Calculated properties

crystal, functional, remark, result
amorphous 67.5TiO2–21.2Nb2O5–11.3Ta2O5 (mol%), r2SCAN+rVV10, a learned potential made the glass, mean Born charge (Nb) 6.39 e; mean Born charge (O) -2.63 e; mean Born charge (Ta) 6.60 e; mean Born charge (Ti) 5.36 e
amorphous H50B20N18C12 (ρ = 1.810 g/cm³), r2SCAN+rVV10, a learned potential made the glass; the glass is under strong stress, mean Born charge (B) 1.65 e; mean Born charge (C) -0.38 e; mean Born charge (H) 0.04 e; mean Born charge (N) -1.70 e
amorphous In20Ge10As6Se64, r2SCAN+rVV10, a learned potential made the glass, mean Born charge (As) 2.32 e; mean Born charge (Ge) 2.51 e; mean Born charge (In) 3.00 e; mean Born charge (Se) -1.55 e
amorphous 59SiO2–41MgO (mol%), r2SCAN+rVV10, a learned potential made the glass, mean Born charge (Mg) 2.05 e; mean Born charge (O) -1.67 e; mean Born charge (Si) 3.09 e
amorphous 38.3Al2O3–34MgO–24.1SiO2–3.5B2O3 (mol%), r2SCAN+rVV10, a learned potential made the glass, mean Born charge (Al) 2.70 e; mean Born charge (B) 2.08 e; mean Born charge (Mg) 2.04 e; mean Born charge (O) -1.75 e; mean Born charge (Si) 3.08 e
amorphous 76HfO2–24GeO2 (mol%), r2SCAN+rVV10, a learned potential made the glass, mean Born charge (Ge) 3.64 e; mean Born charge (Hf) 4.89 e; mean Born charge (O) -2.30 e
amorphous Zn79In13Mg8 oxide, r2SCAN+rVV10, a learned potential made the glass, mean Born charge (In) 3.11 e; mean Born charge (Mg) 2.03 e; mean Born charge (O) -2.07 e; mean Born charge (Zn) 2.07 e
amorphous As29Ge23S24Se24, r2SCAN+rVV10, a learned potential made the glass, mean Born charge (As) 0.52 e; mean Born charge (Ge) 2.42 e; mean Born charge (S) -1.63 e; mean Born charge (Se) -1.28 e